Simulation summary

Formula & Space group & Theory & Heat of formation [eV atom⁻¹] \\
\hline
Ta$_5$Ga$_2$N & I4/mmm & r²SCAN & -0.36 \\
KPaN$_2$ & R$\bar{3}$m & r²SCAN & -1.42 \\
Mg$_2$TaN$_2$ & P$\bar{3}$m1 & vdW-DF-cx & -0.92 \\
Ta4CN & P312 & r²SCAN+rVV10 & -0.89 \\
MgV3O4 & C2/m & r²SCAN & -2.40 \\
DyOs$_2$SiC & Cmcm & r²SCAN & -0.61 \\
YRe4P2 & P42/mnm & r²SCAN & -0.63 \\
Ti$_9$Re$_7$Ni$_2$ & Cmmm & r²SCAN & -0.45 \\
KY4CoNi2C9 & Pmn21 & GGA-PBEsol & -0.25 \\
Al2Si8C9O & Pmc21 & r²SCAN+rVV10 & -0.53 \\
RbScSiO4 & I-4 & r²SCAN & -3.05 \\
Ba$_2$HfTiO$_6$ & Fm$\bar{3}$m & r²SCAN & -3.53 \\